formula	space group	case	method	cubic force at classical thermal amplitudes (% of harmonic)	four-phonon percentage of the total scattering rate of heat-carrying phonons	percentage contribution of tunneling to thermal conductivity
orthorhombic CuCrHfS4	Imma, #74	T = 600 K	DFT (r2SCAN)	26	14	7